r2SCAN+rVV10 gives NaLi11Cu5AuSn6 (P3m1) a density of 5.81 g cm⁻³, an E_coh of 3.01 eV per atom and a DOS at E_F of 0.266 per eV per atom. r2SCAN+D4 gives Al2 Ge1 S2 (P-3m1, #164) an incompressibility of 36 GPa. r2SCAN, against HSE06's band edges gives the H interstitial in Be7 Hg1 Po6 Te2 (C2, #5) a donor ionization energy of 1.66 eV, an acceptor ionization energy ΔE_A from the valence band edge of 0.43 eV, a min(E_T − E_V, E_C − E_T) for the deepest defect level of 0.43 eV and a formation energy of H_i⁺ at the VBM of 1.44 eV. r2SCAN+rVV10 predicts that Cd5 Hg2 Se6 Te3 Zn2 (C2, #5) has an average volume per atom of 29 Å^3/atom. HSE06 gives O10 Ta2 Ti1 V2 (P-42_1m, #113) (remark: the magnetic order is undecided) a total magnetic moment per atom of 0.0 μB/atom. HSE06 predicts that ordered MnTe0.0625Se0.9375 (I-43m, #217) has an average volume per atom of 26 Å^3/atom. HSE06 predicts that Lu1 Nb11 O29 (P1, #1) has an average volume per atom of 14 Å^3/atom. r²SCAN gives the (001) surface of BiAl2AsO6 (P-1) a surface formation energy of 0.1 J m-2. learned potential, on a structure that it relaxed and DFT didn't gives B1 Mg2 Pt3(110) (P4_332, #212) (slab: large) a ΔE_C* (MLFF energy and relaxation, not DFT-relaxed) of 2.69 eV, a ΔE_O* (MLFF energy and relaxation, not DFT-relaxed) of -0.86 eV and an E_ads(C) − E_ads(O) from an MLIP (MLIP-relaxed structure, no DFT relaxation) of 3.55 eV. r²SCAN gives Nb1 O16 Tl2 V5 (P2_1/m, #11) a calculated direct gap E_g^dir of 2.12 eV. r²SCAN gives In1 Li1 O2 (Pmm2, #25) a modulus of rigidity of 67 GPa and a modulus of elasticity of 169 GPa. r²SCAN predicts that a neutral Se vacancy in K1 Mo2 Nb1 Se6 (P-62m, #189) (Se-rich) has a defect formation energy of 3.2 eV. r²SCAN predicts that Ca3 La3 Pd5 Ru1 Sn3 (Amm2, #38) has a formation energy of -0.7 eV per atom. r²SCAN predicts that Au6 Co6 Hg2 Nb7 Sn7 (Amm2, #38) has an average volume per atom of 18 Å^3/atom. HSEsol gives half-Heusler ScPtSb a calculated direct gap E_g^dir of 1.54 eV, a calculated band gap including spin-orbit coupling of 0.81 eV, a density of 9.67 g cm⁻³ and an energy above the lowest-energy combination of other phases of -298 meV/atom. r²SCAN gives B8 Cd1 Hg1 Nb1 Tl1 Zr4 (P3m1, #156) an energy above the lowest-energy combination of other phases of 64 meV/atom and a DOS at E_F of 0.25 per eV per atom. r2SCAN+rVV10 gives H2 O4 U1 (Pbca, #61) a total magnetic moment per atom of 0.0 μB/atom. r²SCAN predicts that Ga1 Sc2 Zr1 (P-3m1, #164) (remark: the magnetic order is undecided) has a maximum local magnetic moment of 0.44 μ_B, a μ_0M of 0.12 T, a magnitude of the spin polarization at the Fermi level of 56 % and a magnetic energy difference ΔE = E_other − E_FM (lowest-energy other order) of 0.0 meV per magnetic atom. r2SCAN+U+rVV10 predicts that Cu1 N2 O6 (P2_1/c, #14) has an incompressibility of 33 GPa. r2SCAN+rVV10 predicts that Cs1 P2 Si3 (Cmc2_1, #36) has a density of 3.18 g cm⁻³, an energy above the lowest-energy combination of other phases of 32 meV/atom and an E_coh of 4.05 eV per atom. r²SCAN predicts that Cs2 Hf7 O15 (C2/m, #12) has a modulus of rigidity of 24 GPa and a modulus of elasticity of 60 GPa. r2SCAN+rVV10 gives As6 Gd1 In17 Se36 (P1, #1) an average volume per atom of 27 Å^3/atom. r²SCAN predicts that ordered BaTe0.5Se2.5 (Pmmn, #59) has a density of 5.56 g cm⁻³, an energy above the lowest-energy combination of other phases of 22 meV/atom and an E_coh of 3.60 eV per atom. r²SCAN gives cubic pyrochlore Y2Ge2O7(211) a surface formation energy of 1.8 J m-2. r²SCAN gives Lu3Ru2Ge3 (Cmcm) an average volume per atom of 19 Å^3/atom. r²SCAN predicts that HgIn2S4 thiospinel(100) (remark: may be polar) has a surface formation energy of 0.5 J m-2. r²SCAN gives the C interstitial in As1 Pd38 Zn6 (Amm2, #38) a C–host binding energy for a single guest atom of 0.03 eV, a relaxation volume Ω_rel of an interstitial carbon atom of 6.8 Å³ and a change in total magnetic moment of the cell on adding one C atom of -1.23 μ_B. r²SCAN gives Au1 Ge2 Rh1 (P-3m1, #164) a modulus of rigidity of 35 GPa and a modulus of elasticity of 98 GPa. r²SCAN gives Ba1 Be4 F16 Sr3 (P-4, #81) a formation energy of -3.9 eV per atom. r²SCAN predicts that B1 Li1 (P6_3/mmc, #194) has a formation energy of -0.2 eV per atom. r²SCAN gives BeGa23Nb5PO48 (P1) a density of 5.48 g cm⁻³, an energy above the lowest-energy combination of other phases of 57 meV/atom and an E_coh of 5.31 eV per atom. HSE06 gives Cd1 Hg1 O7 Ta2 (Imma, #74) an average volume per atom of 13 Å^3/atom.